Calculated properties

## ordered In0.625Ga0.375Sb (I-4m2, no. 119)
PET-OMat-S (machine-learned potential) results
bulk modulus: 38 GPa